Simulation summary

crystal  space group  method  electron effective mass [m_0]
K2PF5  No. 107  PBEsol  1.10
Sr5Bi2O2  No. 123  PBEsol  0.16
SrSiTeO6  P-6c2  mBEEF  0.59
barium aluminum tantalate  No. 225  LDA  0.81